Crystal; Symmetry; Case; Method; Remark; Result; experimental value
tetragonal CaGa3Mg; No. 119; -; LDA; -; mean density of states in a window of roughly ±0.2 eV centred on EF 0.250 states/eV per atom; -
hexagonal Au3LiNa2; No. 194; Ag_Na center, site fraction 1/12; GAM; -; substitution energy E_sub 0.45 eV; -
monoclinic CdMgO8Zn6; No. 6; -; DD-r²SCANH; -; "calculated largest gap near EF 3.272 eV; calculated highest occupied to lowest unoccupied eigenvalue gap 3.272 eV"; -
trigonal SZr2; No. 164; Cl_S center, site fraction 1/9; GFN1-xTB (tight binding); -; mean density of states in a window of roughly ±0.4 eV centred on EF 4.188 states/eV per atom; -
hexagonal AuHfZn4(11-20); No. 191; thickness t = 8.6 Å; r²SCAN+D3(BJ)+SOC; -; workfunction 4.34 eV; -
hexagonal MoN3Ta2(11-20); No. 187; thickness t = 5.8 Å; r2SCAN; -; surface energy γ 2.75 J/m²; -
triclinic AgCN4H4; No. 2; V_H^0 center (site 4 of 4), simulation box of 40 atoms; TASK; doubtful: differences from other cells or methods may come from unequal k-meshes, smearings or other settings; maximum local spin moment 0.458 μB; -
trigonal C8Nb3Si5; No. 156; Ta_Nb center (site 3 of 3), x_Ta = 8.33%; HSE06; -; mean density of states in a window of roughly ±0.4 eV centred on EF 0.242 states/eV per atom; -
tetragonal Cu4InTi3; No. 123; V_In^0 center, simulation box of 32 atoms; r2SCAN; -; "mean outward relaxation of the nearest neighbours around the defect -0.151 Å; largest atomic shift in the host crystal 0.270 Å"; -
hexagonal GeHf2N; No. 194; -; r2SCAN; -; cell volume per atom 15.2 A^3/atom; -
tetragonal O4PtTi(110); No. 109; thickness t = 13.8 Å; r²SCAN+D3(BJ); -; ionization potential 7.13 eV; -
rhombohedral Al3B2N5; No. 160; V_N^0 center (site 5 of 5), 40 atoms per supercell, pure elements as reference; r²SCAN+rVV10; -; E_f 5.83 eV; -
hexagonal CrPt3; No. 194; -; MACE-MPA-0 (machine-learned potential); -; "arithmetic mean of the Voigt and Reuss shear moduli 94.23 GPa; E_VRH 248.9 GPa; elastic stiffness c11 393.5 GPa; elastic stiffness c12 178.6 GPa; elastic stiffness c13 144.7 GPa; elastic stiffness c33 365.5 GPa"; -
Hf2ZrNi; P4/mmm; (110) surface, 11.2 Å film; r²SCAN+rVV10; -; workfunction 3.92 eV; -
monoclinic Se3Tl2Zr(010); No. 11; thickness t = 8.0 Å; HSE06; -; calculated E_gap 2.56 eV; -
PbAl2ZrO6; P-3m1; (11-20) surface, 6.9 Å film; r²SCAN+rVV10; -; ionization potential 4.65 eV; -
triclinic copper niobate(100); No. 2; thickness t = 10.9 Å; r²SCAN+D3(BJ); not the ground state; conduction band minimum below the vacuum level 5.28 eV; -
hexagonal Ir6ScSi4; No. 187; Bi_Si center (6-fold site), site fraction 1/12; r2SCAN; -; "lattice parameter along the a axis 7.058 Å; lattice parameter c 3.786 Å; ⟨dNN⟩ (dopant site, 6-fold coordination) 2.653 Å; ΔV/V (per-atom volumes) 3.061 %"; -
tetragonal Cd5MgTe6; No. 115; As_Te center (site 1 of 3), site fraction 1/12; PBEsol; -; "calculated largest gap near EF 0.749 eV; calculated highest occupied to lowest unoccupied eigenvalue gap 0.000 eV"; -
BiInSe3; Pnma; (010) surface, 4.1 Å film; PBEsol; -; ionization potential 6.01 eV; -
D019 Fe3Ga; No. 194; -; r2SCAN; -; "mean density of states in a window of roughly ±0.4 eV centred on EF 0.618 states/eV per atom; spin polarization near the Fermi level -44.60 %; maximum local spin moment 2.635 μB"; Fe3Ga (Fm-3m): ordered moment 2.18 μB (for Fe, 298 K, site D)
hexagonal tungsten disilicide; No. 180; Y_W center, site fraction 1/9; r2SCAN; -; calculated highest occupied to lowest unoccupied eigenvalue gap 0.000 eV; -
tetragonal GaGeMn; No. 129; Nb_Ge center, site fraction 1/8; r2SCAN; -; "mean density of states in a window of roughly ±0.4 eV centred on EF 0.470 states/eV per atom; spin polarization near the Fermi level -23.48 %; total spin magnetic moment of the cell 24.3 μB; maximum local spin moment 3.510 μB"; -
tetragonal InPd4Y5; No. 123; -; MACE-MPA-0 (machine-learned potential); -; heat of formation -0.81 eV per atom; -